Calculated properties

When monoclinic Sc2O3 is calculated with HSE06 hybrid DFT, the average distance from Sc to its 6 nearest neighbors is 2.148 Å.
We ran r²SCAN+D3(BJ) on Lu3ScC2F4 (space group Cm) and found that its average distance from Sc to its 6 nearest neighbors is 2.274 Å and its average distance from Lu to its 6 nearest neighbors is 2.334 Å.